Q: What does DFT (PBEsol) give for CaCoSi2O6 (C2/c)?
A: The magnetic moment is 0.30 μB/atom.